HSE06 hybrid DFT run on H₂Cd₂O₂BrCl [P3m1, no. 156], (11-20)-oriented surface, 9.2 Å thick film finished: computed Eg = 3.99 eV